Calculations on Mg5Ta3Zr (No. 12) (C2/m ordered phase, 43% dissimilar pairs) with DFT (PBEsol) yield an average DOS within approximately ±0.4 eV of the Fermi level of 0.593 states/eV per atom and an energy per atom referenced to the Imm2 atomic arrangement of -3.519 meV per atom.

Calculations on Ni3Pu (No. 166) with N12 yield an average DOS within approximately ±0.4 eV of the Fermi level of 2.095 states/eV per atom, a spin polarization around the Fermi energy of 68.64 % and a maximum atom-resolved spin moment of 4.948 Bohr magnetons.